Computed values

At the PBEsol ΔSCF on r2SCAN+rVV10 geometries level, an O atom (bonded to H and C, and to Zn of the surface; accepting an H bond from O, donating an H bond to O) of intact adsorbed EtOH on hydroxylated (0001) surface of wurtzite ZnO with 5.6 bridging OH groups per nm² (coverage 0.92 per nm²) (remark: not checked against measurements; the slab has an unscreened polarization field; at best metastable, as a reacted form is lower; a bond of the surface opens) shows a core-level O 1s binding-energy shift (relative to O bonded to H and C in gaseous EtOH) of -3.20 eV.

According to HSE06, an oxygen dopant on a nitrogen site in c-BN (charge 0, spin 1/2, about Td symmetry, nucleus: N with 4 B at 1.56 to 1.57 Å, 2.98 Å from the atom with the most spin, mean of 6 alike) (remark: this charge is never the stable one; may not be the lowest state of this charge; not fully relaxed; the cell is far too small for this state) has a smallest-magnitude principal value of the ¹⁴N hyperfine tensor of 14.6 MHz, a ¹⁴N principal hyperfine coupling constant (middle by magnitude) of 14.6 MHz, an A(¹⁴N) principal value (largest in magnitude) of 14.6 MHz and a core contribution to A_iso(¹⁴N) of 0.38 MHz.